First-principles data

When Hf2Sn3O10 (space group Cmmm) is calculated with PBE, the compression modulus is 185 GPa.